DFT results

Zr(0001) on B-ended Ta2B(001) (CuAl2 structure) by r2SCAN+rVV10 -> work of separation 4.55 J m⁻², work of adhesion (limited to the metal's work of cohesion) 3.90 J m⁻², wetting angle 0 °, interfacial distance 1.51 Å
interface of Ga0.875Al0.125Sb with GaSb grown on InAs(001) by HSE06 + spin-orbit coupling -> Ec(GaSb) - Ec(Al0.125Ga0.875Sb) -0.070 eV, Ev(Al0.125Ga0.875Sb) - Ev(GaSb) -0.053 eV, theoretical band gap Eg of Ga0.875Al0.125Sb 0.733 eV, theoretical band gap Eg of GaSb 0.610 eV
Y3Si5 on Si(111), with segregated La by r2SCAN -> specific interface energy γi -0.50 J m⁻²
VSn2/4H-SiC(0001) contact by r2SCAN -> specific interface energy γi 1.43 J m⁻²